crystal; space group; case; functional; remark; result
strontium iridium germanide SrIr2Ge2; I4/mmm, tetragonal; Ru incorporated on the Ir sublattice, 1 in 10; r²SCAN+SOC; -; density of states N(E) averaged over approximately E_F ± 0.4 eV 0.279 states/eV per atom
intermetallic MgPd2Cu; P4/mmm, tetragonal; -; r2SCAN; -; "a-axis length 4.244 Å; unit-cell parameter c 3.153 Å"
intermetallic Ca2La2Ru; P2/m, monoclinic; -; GAM; -; density of states N(E) averaged over approximately E_F ± 0.4 eV 1.115 states/eV per atom
intermetallic NiAu3; P4/mmm, tetragonal; Cu incorporated on the Au sublattice (next to 12 Au), 1 in 24; r²SCAN+SOC; doubtful: it includes the strain energy of another functional's geometry; substitution energy E_sub -0.02 eV
Ni4Hf3Ge2Si2; C2/m, monoclinic; Ga incorporated on the Si sublattice, 1 in 6; BEEF-vdW; -; density of states N(E) averaged over approximately E_F ± 0.4 eV 0.402 states/eV per atom
L12 Ru3Nb; -; Si incorporated on the Nb sublattice, 25% Si; optB88-vdW; -; density of states N(E) averaged over approximately E_F ± 0.4 eV 1.054 states/eV per atom
intermetallic La4RuAu; C2/c, monoclinic; -; vdW-DF2; doubtful: it includes the strain energy of another functional's geometry; E_form -0.42 eV atom⁻¹
Sb2SSeI2; Pm; -; TASK; -; harmonic average of the effective mass of holes over crystal directions 1.294 mₑ
SnAl3IrY3Ge; P3, trigonal; neutral Ge antisite on the Al site, 27-atom cell, from the pure elements; PBEsol; -; formation energy 0.66 eV
intermetallic TiPdNi4; F-43m, cubic; -; PBEsol; -; density of states N(E) averaged over approximately E_F ± 0.4 eV 1.127 states/eV per atom
Pb3S2Se; Immm, orthorhombic; -; PBEsol; -; atomic volume 26.6 A^3/atom
ordered Si0.5Ge0.5; Cmc2_1, orthorhombic; Sb incorporated on the Ge sublattice (next to 3 Ge and 1 Si), 1 in 18; OFR2; doubtful: it includes the strain energy of another functional's geometry; substitution energy E_sub 0.81 eV